DFT results

Q: What does DD-RSH-CAM give for a La-for-Bi substitution in rhombohedral Bi2Te3 (R-3m) (remark: this method missed its lab check)?
A: The only stable charge is 0.00 e.